Simulation summary

| Formula | Symmetry | Theory | Result |
|---|---|---|---|
| CoNi6Al | P4/mmm, no. 123 | r2SCAN | DOS at E_F 0.68 per eV per atom |
| CeNbO4Cl | C2/m, no. 12 | r2SCAN | energy above the hull (EAH) 60 meV per atom; atomisation energy per atom 6.28 eV atom⁻¹; mass per unit volume 4.39 g/cc |
| KTcF5 | C2/c, no. 15 | HSE06 | theoretical band gap E_g 3.51 eV |
| RbCeCoSe3 | Cmcm, no. 63 | r2SCAN+rVV10 | cell volume per atom 28.8 A^3/atom |
| Ni6Cu5Ge | Immm | r2SCAN | nickel 3d occupation number per atom 8.9; centroid of the occupied Ni 3d PDOS (E_F = 0) -1.57 eV; copper 3d occupation number per atom 9.7; centroid of the occupied Cu 3d PDOS (E_F = 0) -2.88 eV; germanium 4s occupation number per atom 1.5; centroid of the occupied Ge 4s PDOS (E_F = 0) -9.85 eV |
| ordered PtCd0.5Zn0.5 | P4/mmm, no. 123 | r2SCAN | elastic modulus c11 276 GPa; elastic modulus c12 105 GPa; elastic modulus c13 149 GPa; elastic modulus c33 231 GPa; elastic modulus c44 71.6 GPa; elastic modulus c66 52.9 GPa |
| TlBaMnCl5 | C2/c, no. 15 | r2SCAN+U+rVV10 | effective electron mass along c* 1.4 m0; electron effective mass along [100] 1.9 m0; electron effective mass along [010] 6.2 m0 |
| Dy3FeGaSe7 | P63 | r2SCAN | hole effective mass in the ab plane 5.3 m0; c-axis hole effective mass 1.9 m0 |
| ordered Mg1.5Zn0.5In | Ibam, no. 72 | r2SCAN | worst-axis resistivity scaling figure of merit ρ_0 × λ 19.7 ×10⁻¹⁶ Ω m² |
| CuCrHfS4 | Cm | r2SCAN | average Bader charge of Cu 0.59 e; average Bader charge of Cr 1.38 e; average Bader charge of Hf 2.24 e; average Bader charge of S -1.05 e |
| Al(OH)2Cl·2H2O | C2/c | r2SCAN+rVV10 | electron effective mass m_e* at 10° to [10−1] 0.47 m0; electron effective mass m_e* at 24° to [101] 0.50 m0; electron effective mass along [010] 0.51 m0 |
| Ca3Al2Ge3 | Cmcm | r2SCAN | solar energy absorption of an opaque layer 52 %; visible light transmittance of a 10 nm film 21 %; spectral width of the indefinite-permittivity range 0.00 eV; average interband dielectric loss factor ε″ over the 800–2500 nm band 19 |
| ordered TiSe0.5S1.5 | R-3m, no. 166 | HSE06 | theoretical E_g (direct) 0.18 eV; theoretical SOC-corrected band gap 0.08 eV; theoretical min. direct gap (incl. SOC) 0.08 eV |
| Nb2IrSi2 | P4/mbm | r2SCAN | DOS at E_F 0.89 per eV per atom |
| Ba2Sb2As | Immm | r2SCAN+rVV10 | E_form -0.96 eV atom⁻¹ |
| SrPt5Si2 | Immm, no. 71 | r2SCAN | DOS at E_F 0.31 per eV per atom |